Calculated properties

G0W0@ωB97X-D3(BJ)//ωB97X-D3(BJ) run on gaseous P(NMe2)3, name: tris(dimethylamino)phosphine (remark: not checked against measurements) finished: binding energy of the occupied level numbered 18 from the HOMO, degenerate sets counted once = 20.3 eV, binding energy of the occupied level numbered 19 from the HOMO, degenerate sets counted once = 22.0 eV, binding energy of the occupied level numbered 20 from the HOMO, degenerate sets counted once = 22.8 eV, binding energy of the occupied level numbered 21 from the HOMO, degenerate sets counted once = 27.5 eV, binding energy of the occupied level numbered 22 from the HOMO, degenerate sets counted once = 28.5 eV